DFT results

When tetragonal Pd12CuIn3 (P4/mmm) is calculated with PBEsol, the density of states within about 0.4 eV of the Fermi energy is 0.801 states/eV per atom.
When a two-dimensional crystal of rhombohedral germanium monophosphide (R3m) (4 layers) is calculated with rVV10, the density of states within about 0.2 eV of the Fermi energy is 0.053 states/eV per atom.
We ran r2SCAN-L on Ir(Co) in rhombohedral CoPdGe4 (R-3m) (1 in 4) and found that its density of states within about 0.4 eV of the Fermi energy is 0.372 states/eV per atom.
When tetragonal TaPd5Al (P4/mmm) is calculated with r²SCAN, the density of states within about 0.4 eV of the Fermi energy is 0.440 states/eV per atom.
We ran r2SCAN+rVV10 on tetragonal NbV4Mn5 (P4/mmm) and found that its density of states within about 0.2 eV of the Fermi energy is 0.292 states/eV per atom.
When Zr(Cu) in roquesite (copper indium disulfide) (1 in 8) is calculated with PBEsol, the cell spin magnetic moment is 0.926 Bohr magnetons and the maximum local spin moment is 0.325 Bohr magnetons.
We ran PBEsol on neutral H(i) in alpha-tin difluoride (48-atom cell) and found that its cell spin magnetic moment is 1 Bohr magnetons and its maximum local spin moment is 0.109 Bohr magnetons.
When the (10-10) rhombohedral Y3Se2 surface (R-3c) (7.9 Å film) is calculated with PET-OMAD-S (machine-learned potential), the γ_surf is 0.93 J/m2.
When K substituting for Sr (11-fold site) in Sr6PtBi2 (P-62m) (1 in 18) is calculated with HSE06, the substitution energy E_sub is 0.56 eV.
When the (010) monoclinic ordered Ga2Se1.5Te1.5 surface (Cm) (6.1 Å film) is calculated with WC, the calculated bandgap energy is 1.42 eV.
We ran PBEsol on the (010) monoclinic CdHg4ZnS6 surface (Cm) (18.4 Å film) and found that its ionization energy is 5.73 eV.
We ran HSE06 on monoclinic ordered In0.375Al0.625P0.125As0.875 (Pm) and found that its calculated largest spacing between adjacent energy levels near the Fermi level is 1.885 eV and its calculated energy of the lowest unoccupied state relative to the highest occupied state is 1.885 eV.
When monoclinic ordered Ga0.6Al0.4P0.2As0.8 (Cm) is calculated with HSE06, the min. internuclear distance is 2.375 Å.
When the (10-10) rhombohedral Sc4IrCu2Al surface (R-3m) (5.3 Å film) is calculated with HSE06, the calculated bandgap energy is 0.00 eV.
When the (110) surface of Y3Ru2Au (P4/mmm) (7.2 Å film) is calculated with HSE06 (remark: doubtful: it includes the strain energy of another functional's geometry), the γ_surf is 1.57 J/m2.
We ran r²SCAN on the (100) tetragonal Ti2Nb5Mo surface (I4/mmm) (4.6 Å film) and found that its mean nearest-neighbor separation is 2.620 Å, its geometric slab thickness excluding atomic radii is 2.400 Å and its min. internuclear distance is 2.570 Å.
We ran HSE06 on Mn(Ti) in orthorhombic TiNbGaAl (Pmmm) (1 in 8) and found that its density of states within about 0.4 eV of the Fermi energy is 0.411 states/eV per atom, its spin polarisation near the Fermi level is -5.90 %, its cell spin magnetic moment is 4.773 Bohr magnetons and its maximum local spin moment is 4.131 Bohr magnetons.
We ran HISS on the (11-20) trigonal CsYMnBr6 surface (P312) (3.5 Å film) (remark: doubtful: it includes the strain energy of another functional's geometry) and found that its γ_surf is 0.15 J/m2.
We ran LDA on the (110) cubic RhInBi surface (F-43m) (11.4 Å film) and found that its WF is 4.36 eV.
When Mg3ZnN (Pm-3m) is calculated with LDA, the density of states within about 0.4 eV of the Fermi energy is 0.301 states/eV per atom.
We ran HSE12s on the (101) tetragonal Ti4CrGe3 surface (I4/mcm) (4.4 Å film) (remark: doubtful: it includes the strain energy of another functional's geometry) and found that its γ_surf is 1.99 J/m2.
We ran HSE12s on the (100) surface of SrMgSi (Pnma) (7.7 Å film) and found that its electron affinity (EA) is 3.19 eV.
We ran HISS on the (10-10) hexagonal BaPd2Ga surface (P63/mmc) (11.4 Å film) and found that its calculated bandgap energy is 0.00 eV.
When hexagonal Mg2IrAl3 (P63/mmc) is calculated with r²SCAN, the unit cell dimension a is 5.225 Å, the c lattice constant is 8.436 Å, the mass density is 5.358 g cm⁻³, the mean nearest-neighbor separation is 2.721 Å and the min. internuclear distance is 2.582 Å.
When Sb substituting for Nb (site 2 of 2) in Nb3SnS6 (P6322) (1 in 12) is calculated with SG4 (remark: doubtful: it includes the strain energy of another functional's geometry), the substitution energy E_sub is 4.89 eV.
We ran r²SCAN on the (10-11) surface of Pt7Ag6 (R-3m) (9.0 Å film) and found that its WF is 4.53 eV.
When triclinic LuSc2CuO6 (P-1) is calculated with r²SCAN, the enthalpy of formation is -3.03 eV atom⁻¹.
We ran SevenNet-0 (machine-learned potential) on Ni8Te (I4/mmm) and found that its enthalpy of formation is 0.02 eV atom⁻¹.
We ran MS1 on the (100) surface of NbPd (C2/m) (13.6 Å film) and found that its density of states within about 0.2 eV of the Fermi energy is 0.884 states/eV per atom.
We ran MS-B86bl on the (10-10) hexagonal Zr6Al2P surface (P-62m) (19.5 Å film) and found that its WF is 3.60 eV.
We ran HSE06 on monoclinic CaSn2Ge2O9 (C2) and found that its calculated bandgap energy is 4.15 eV.
When neutral V(Ag) in tetragonal BaAg2BSe4 (I-42m) (32-atom cell) is calculated with r²SCAN, the density of states within about 0.4 eV of the Fermi energy is 0.369 states/eV per atom.